First-principles data

[DFT (PBEsol)] In3Al2P4Sb (space group Imm2, #44), uniaxial strain ε = -1.6% along [100] (remark: without LO-TO splitting): top zone-centre optical mode = 408 cm^-1
[MACE-MPA-0 (machine-learned potential)] Li3Lu2ScTe6 (space group P-31m, #162): cell volume per atom = 27.1 A^3/atom